First-principles data

We ran DFT (r2SCAN) on the Zr-Co-Zn compound Zr₂Co₂Zn (space group P4/mbm) and found that its DOS(EF) is 0.58 per eV per atom.
When Y₄PtTe₂S (space group P2/m) is calculated with r²SCAN+rVV10, the imaginary dielectric function ε2 (interband only) at 3 eV is 7.0 and the imaginary dielectric function ε2 (interband only) at 5 eV is 9.1.